DFT results

Formula, Symmetry, System, Theory, Result
CaTcSiO₅, C2/c, -, r2SCAN, formation energy -2.7 eV/atom
Ba₂SbBr, R-3m, (10-14) slab, r2SCAN, surface energy per unit area 0.3 J/m^2
BaIr2C, P4/mmm, -, r2SCAN, formation energy -0.1 eV/atom
PoO(TeO₃), C2/c, -, r2SCAN+rVV10, average volume per atom 16 A^3/atom
MoGaAl, Cmcm, -, RPBE, RPBE-calculated adsorption energy E_ads for CO -1.74 eV
CuAuO₂, R-3m, -, r2SCAN, density 10.37 g/cc; formation energy with respect to competing phases -42 meV atom⁻¹; cohesive energy Ec 3.74 eV/atom; N(EF) 0.18 per eV per atom
ScNi₄Zn, F-43m, -, r2SCAN, mean energy for a set of vacant lattice sites 1.73 eV
Ac₄TeSeS₄, P2₁/m, -, HSE06, computed minimum vertical gap between the valence and conduction bands 1.35 eV; computed band gap in the presence of spin-orbit coupling 1.24 eV